According to r2SCAN, IrLuO4 (Cmc21) has a calculated density of 9.64 g/cc, an E_hull (compound itself excluded from the hull) of 149 meV/atom, a cohesive energy (E_coh) of 5.76 eV/atom and an electronic DOS g(EF) of 0.15 per eV per atom.